Computed values

Hf1 O2 in Pca21, Sc–F defect pair (Sc_{Hf}–F_{O}), charge -1, spin 1/2, on the O site with 3 Hf at a mean 2.10 Å, about C1 symmetry, nucleus: Sc with 6 O at 2.11 to 2.36 Å and 1 F at 2.14 Å, part of the defect, 3.89 Å from the atom with the most spin by HSE06 (remark: this charge is never the stable one; the electron may be partly the host's own) -> net unpaired spin inside the atomic Voronoi polyhedron 0.007 electrons, d-orbital spin population in the atom's PAW sphere 0.006 electrons
4H-SiC, pair made of a native C interstitial and vanadium incorporated on the Si sublattice, 4H polytype, charge +2, spin 1/2, on the quasi-cubic site of Si, about Cs symmetry, nucleus: V with 5 C at 1.78 to 2.13 Å and 3 Si at 2.47 to 2.56 Å, part of the defect and with the most spin by PBEsol on HSE06 geometries -> net unpaired spin inside the atomic Voronoi polyhedron 0.290 electrons